When a (001)-oriented slab of YAuSi (film thickness ~12 Å, plane indexed on the ordered lattice, La replacing the outermost Y atoms) is calculated with r2SCAN, the DOS near EF (about ±0.2 eV) is 0.506 states/eV per atom.
We ran LDA on a (001)-oriented slab of Au2Cu3Al2 (film thickness ~13 Å, plane indexed on the ordered lattice, Ga replacing the outermost Al atoms) and found that its DOS near EF (about ±0.2 eV) is 0.390 states/eV per atom.
We ran HSE06 on a (001)-oriented slab of Hf2O (around 8 angstroms thick, outermost hafnium swapped out for titanium) and found that its DOS near EF (about ±0.2 eV) is 0.623 states/eV per atom.
We ran r2SCAN on a (11-20)-oriented slab of BaCu2Al (~13 Å thick, indexed on the ordered crystal's axes) (remark: doubtful) and found that its DOS near EF (about ±0.2 eV) is 0.696 states/eV per atom.
When a (100)-oriented slab of Pd2ZnIn2 (~10 Å thick, indexed on the ordered crystal's axes) is calculated with PBEsol, the DOS near EF (about ±0.2 eV) is 0.436 states/eV per atom.
We ran HSE06 on rhombohedral Ta4Nb3 (space group #166) and found that its DOS near EF (about ±0.2 eV) is 1.127 states/eV per atom.
We ran r2SCAN on a (100)-oriented tetragonal MgAuZn2 surface (space group #139) (t_film = 6.0 Å) (remark: doubtful) and found that its DOS near EF (about ±0.2 eV) is 0.406 states/eV per atom.
When a (0001)-oriented rhombohedral Au2Cu3 surface (space group #166) (t_film = 10.7 Å) is calculated with HSE12, the DOS near EF (about ±0.2 eV) is 0.197 states/eV per atom.
When orthorhombic UAu2Al2 (space group #67) is calculated with HSE06 (remark: not the ground state), the DOS near EF (about ±0.2 eV) is 0.451 states/eV per atom, the DOS spin polarization near EF is 11.44 % and the highest spin magnetic moment among all atomic sites is 2.741 μ_B.
When the (100) surface of IrB (space group P4/nmm) (17.1 Å film) is calculated with r2SCAN+SOC, the DOS near EF (about ±0.2 eV) is 0.348 states/eV per atom.
When a (110)-oriented tetragonal Mg4In3Ga surface (space group #123) (t_film = 9.1 Å) is calculated with HSE06, the DOS near EF (about ±0.2 eV) is 0.386 states/eV per atom.
We ran r2SCAN on Ir5ZnAl4 (space group P4/mmm) and found that its DOS near EF (about ±0.2 eV) is 0.121 states/eV per atom.
When a sheet of HfTaS2Se2 (space group Cm) (1 layer) is calculated with OFR2, the DOS near EF (about ±0.2 eV) is 0.388 states/eV per atom.
When TaCo4Al5 (space group P4/mmm) is calculated with vdW-DF-cx, the DOS near EF (about ±0.2 eV) is 0.490 states/eV per atom.
When the (110) surface of CaYPt2 (space group Fm-3m) (9.7 Å film) is calculated with PBEsol (remark: doubtful), the DOS near EF (about ±0.2 eV) is 0.444 states/eV per atom.
When a (110)-oriented cubic MgPtCuIn surface (space group #216) (t_film = 9.0 Å) is calculated with r2SCAN (remark: doubtful), the DOS near EF (about ±0.2 eV) is 0.272 states/eV per atom.
We ran r2SCAN on a (001)-oriented orthorhombic ZrNiSi2 surface (space group #63) (t_film = 9.6 Å) and found that its DOS near EF (about ±0.2 eV) is 0.422 states/eV per atom.
We ran r2SCAN on a (11-20)-oriented hexagonal tantalum diboride surface (t_film = 6.2 Å) and found that its DOS near EF (about ±0.2 eV) is 0.201 states/eV per atom.
When the (101) surface of V4SiSb2 (space group I4/mcm) (4.2 Å film) is calculated with r2SCAN, the DOS near EF (about ±0.2 eV) is 0.720 states/eV per atom.
When the (11-20) surface of Ti4C2SbP (space group P-6m2) (7.9 Å film) is calculated with PBEsol, the DOS near EF (about ±0.2 eV) is 0.445 states/eV per atom.
We ran r2SCAN on a (110) film of NbRhAl2 (about 8 Å thick (on the ordered crystal's own axes)) and found that its DOS near EF (about ±0.2 eV) is 0.601 states/eV per atom.
When a (100)-oriented monoclinic Nb4Au surface (space group #12) (t_film = 6.7 Å) is calculated with HSE06, the DOS near EF (about ±0.2 eV) is 1.110 states/eV per atom.
When a (100)-oriented tetragonal Mn2Fe5Al surface (space group #139) (t_film = 3.9 Å) is calculated with HSE06, the DOS near EF (about ±0.2 eV) is 0.272 states/eV per atom, the DOS spin polarization near EF is 6.06 % and the highest spin magnetic moment among all atomic sites is 3.590 μ_B.
When orthorhombic Y2Cu2Ga (space group #65) is calculated with HSE06, the DOS near EF (about ±0.2 eV) is 0.437 states/eV per atom.